DFT results

ordered CdS0.5Se0.5 (11-20) (space group P3m1), 4.3 Å film; GGA-PBE; surface energy γ: 0.22 J/m2
ordered PtGe0.5Si0.5 (space group Pmc21); LAK (remark: doubtful: it includes the strain energy of another functional's geometry); E_form: -0.48 eV per atom